Q: What does r2SCAN ΔSCF on r2SCAN+rVV10 geometries give for a surface Ru atom (bonded to 9 Ru, and to N of the adsorbate; 0.1 Å above the adsorbate-free surface's top heavy atom) beside intact adsorbed NF3 on adsorbate-free Ru (0001) facet (θ = 0.99 nm⁻²) (remark: its lab check passed, but had no case like this; at best metastable, as a reacted form is lower)?
A: The ruthenium 3d5/2 electron binding energy below the Fermi level after calibration against a single experimental peak is 279.81 eV, the Ru 3d5/2 core-level shift with respect to the substrate line is -0.18 eV, the ΔBE_initial(Ru 3d5/2) vs. substrate peak is -0.22 eV and the ΔBE_final(Ru 3d5/2) vs. substrate peak is 0.04 eV.